First-principles data

Within r2SCAN+SOC, Ge substituting for Si (next to 6 Ni, 1 Ru and 6 Si) in RuNi3Si4 [R3] (1 in 16) (remark: doubtful: it includes the strain energy of another functional's geometry) is found to have an energy of substitution of 0.74 eV.
B replacing N (BN) in titanium indium bismuth nitride Ti4InBiN2 [P-6m2] (1 in 8) was studied in PBEsol, where its energy of substitution equals 2.32 eV.